First-principles data

compound; symmetry; system; theory; remark; result
H-covered Ge(001)-2×1, with its top layer of Si; -; "band of the twist of SiH2 bonded to two Ge (2 modes per cell) at the reacting site before the step H* + H* → H2(g) (with both atoms from the first of two neighbouring top atoms that aren't dimerised (SiH-H and SiH-H); each site atom also has an outer H), supercell cross-section 2.6 nm²"; r2SCAN+rVV10; -; "intensity-weighted average harmonic wavenumber 602 cm^-1; harmonic wavenumber after deuteration (H → D) 427 cm^-1"
inward diffusion of B at the Rh(111) surface; -; 1.8 B atoms/nm², from its most stable site up to 2.15 Å deep to that 2.15 to 4.3 Å deep; BEEF-vdW on rescaled rev-vdW-DF2 geometries; not checked against measurements; overall energy barrier without zero-point correction 2.74 eV
the aqueous cleavage of the W-O bond of WO2(OH)-OWO2OH (a cluster model of WO3) by H2O2 (keeping its O-O bond); -; 3 further explicit waters, etchant at 1 mol/L, a path on which the metal first binds the new group; ωB97M-V/C-PCM//B3LYP-D4; "this method missed its lab check; a lower path may exist; the metal has fewer neighbors than in many solids, so may react far more easily than its film; the metal may hold too few waters; ωB97M-V's barriers on metals are below measured ones; forms with a further bridge, which can be much lower, were left out"; "Gibbs energy of activation at 25 °C taken as the largest increase from the reactants or any preceding minimum 78.8 kJ mol⁻¹; log₁₀(k_TST/s⁻¹) per bond (25 °C, [etchant] = 1 M) -1.0"
clean Ru(0001) surface; -; "tetrakis(dimethylamido)hafnium adsorbed on a full inhibitor layer of benzaldehyde (bound by benzaldehyde → C7H5O* + ½ H2; 2.5 per nm²), simulation cell cross-section 1.57 nm²"; transition-state theory on optB88-vdW//r2SCAN+rVV10; "not checked against measurements; with estimated vibrations"; "Ea(molecular desorption, 250 °C) in the Arrhenius rate law 0.99 eV; lg(k_des/s⁻¹), molecular desorption, T = 150 °C 7.3; lg(k_des/s⁻¹), molecular desorption, T = 250 °C 9.6; lg(k_des/s⁻¹), molecular desorption, T = 350 °C 11.1"
an adlayer of NH on Pt(111); -; 1.29 nm² cell; rev-vdW-DF2; the surface itself rearranges; "adlayer formation energy per adsorbate at 9.3/nm², with gaseous NH3 and H2 as reference states 1.04 eV; adlayer formation energy per adsorbate at 11.7/nm², with gaseous NH3 and H2 as reference states 1.26 eV"
isolated Si atom on TiN(111) capped with a complete layer of O on the lattice sites of the next N layer; -; -; RPBE; "not checked against measurements; an idealized termination"; atomic adsorption energy with respect to the isolated atom (negative means binding) -3.469 eV
amorphous In-Ga-O with In:Ga = 1:2; -; "O atom (bonded to 1 In and 2 Ga; to 2 In and 2 Ga without the defect; 2.54 Å from the defect) at an O vacancy (charge +2; the missing O was bonded to 4 Ga; nearest metals Ga at 2.1 Å, Ga at 2.1 Å, Ga at 2.1 Å, Ga at 2.2 Å and Ga at 3.3 Å)"; r2SCAN; "not checked against measurements; a learned potential made the glass; without the cell's charged background, about 0.2 eV higher per unit of positive charge; with the core hole its sign may differ"; "initial-state O 1s core-level shift (CLS) from the mean O binding energy in the defect-free film -0.36 eV; initial-state O 1s core-level binding energy shift relative to the same atom in the defect-free structure -0.23 eV"
rutile TiO2; -; Ga_Ti; r2SCAN with HSE06 band edges; "a charge may not be stable; this method missed its lab check"; highest stable charge q 1 e
H-covered Si0.5Ge0.5(100)-(2×1) in which both atoms of every dimer carry one H each; -; reaction AsH3 → AsH2* + H* (opening one of the surface's Si-Ge bonds), simulation cell cross-section 1.22 nm²; rev-vdW-DF2//r2SCAN+rVV10; "r2SCAN+rVV10 missed its lab check on barriers; one random arrangement of the alloy"; "activation barrier relative to the adsorbed state 1.71 eV; ETS relative to the separated reactants 1.50 eV"
clean Cu(111) surface; -; "RuO4 adsorbed on a full inhibitor layer of trichloro(propyl)silane (bound by Si(nPr)Cl3 → SiC3H7Cl2* + Cl*; 2.0 per nm²), less one molecule per cell,, simulation cell cross-section 1.48 nm²"; r2SCAN+rVV10; not checked against measurements; E_ads of the molecule (negative = bound) -3.63 eV
cubic Ir3Sn7 intermetallic; Im-3m, #229; relaxed using the r2SCAN functional; r2SCAN; -; product of bulk resistivity and electron mean free path, ρ₀λ, for constant mean free path 147 ×10⁻¹⁶ Ω m²
amorphous InGaZnO4 (cooled at 3 K/ps); -; O atom (bonded to 3 In and 1 Ga at 1.89 to 2.28 Å), defect-free, quenched sample 2; LAK on r2SCAN geometries; "such values missed their lab check; a learned potential made the glass"; NQCC C_Q for ¹⁷O -2.43 MHz